Calculated properties

Task: estimate the r2SCAN result for the (10-10) surface of 4H-ZnSe (space group P63mc) (6.9 Å film).
Answer: E$_{vac}$ − E$_{VBM}$ 5.89 eV
Experiment gives ZnSe (phase not stated) an ionisation energy of 6.82 eV (photothreshold).

Q: What does vdW-DF give for C49 hafnium digermanide?
A: The N(E) within ~0.2 eV of E$_{F}$ is 0.245 states/eV per atom.